| crystal | symmetry | system | theory | cleavage energy Ecl [J m-2] |
|---|---|---|---|---|
| BiSbBr6 | R3 | nanosheet, 3-layer slab | PBE+D3(BJ) | 0.19 |
| 1T-HfSe2 | P-3m1 | sheet, 2 layers | PET-MAD-S 1.6+D3(BJ) (machine-learned potential) | 0.34 |